First-principles data

Compound  Symmetry  Method  Remark  Volume [Å³ per atom]
Hf2Ti2Te5SSe2  P1  rev-vdW-DF2  -  26.5
Nb₅Te  Cmmm  PET-OMat-S (machine-learned potential)  -  18.7
Pt₇MnSi₂  I4/mmm  PET-OMat-S (machine-learned potential)  not the ground state  15.6
CuPtO₂  R-3m  DFT (PBEsol)  -  10.9
Sc6Pb2S  P-3m1  SOGGA  -  21.6
Al₂Cu₂Co  I4mm  MACE-MPA-0 (machine-learned potential)  -  12.3
Ti2Ag3Al3  Pmmm  MACE-MPA-0 (machine-learned potential)  -  16.5
CuCoS2  R-3m  MACE-MPA-0 (machine-learned potential)  -  16.0